Computed values

According to RPBE on r2SCAN geometries, dissolved K in iridium monosilicide [Pnma] (chemical potentials bounded by the elemental phases or spontaneous vacancy formation, competing compounds not considered) (remark: the same calculation in r2SCAN missed its lab check; may not be converged with the cell's size; this route is in doubt) has an activation energy for Si-vacancy-mediated diffusion at equilibrium under Ir-rich conditions, referenced to the most stable site of 2.06 eV and an equilibrium activation energy for diffusion by the Si vacancy mechanism, relative to its most stable site (Si-rich limit) of 5.38 eV.

According to r²SCAN, dissolved Mg in titanium monosilicide [Pnma] (chemical potentials bounded by the elemental phases or spontaneous vacancy formation, competing compounds not considered) (remark: this method missed its lab check; this route is in doubt) has an activation energy for Si-vacancy-mediated diffusion at equilibrium under Ti-rich conditions, referenced to the most stable site of 4.11 eV and an equilibrium activation energy for diffusion by the Si vacancy mechanism, relative to its most stable site (Si-rich limit) of 7.60 eV.